First-principles data

## beta-silicon nitride(0001), t_film = 5.8 Å
PET-OMat-S+D3(BJ) (machine-learned potential) results
E_surf: 3.00 J m⁻²
expt.: Si3N4 (phase not stated): mean surface energy 1.8 J/m² (clean powder)

## LaY(101̄0) (space group No. 194), t_film = 6.4 Å
PET-OMAD-S (machine-learned potential) results
E_surf: 0.60 J m⁻²

## Pb2SnSe2Te (space group I4mm)
HSE06@PBE results
theoretical band gap: 0.20 eV

## löllingite (iron diarsenide), iridium atom occupying an iron lattice site, 1 out of 8
GGA-PBEsol results
M_tot per cell: 0.994 Bohr magnetons
largest on-site spin moment: 0.441 Bohr magnetons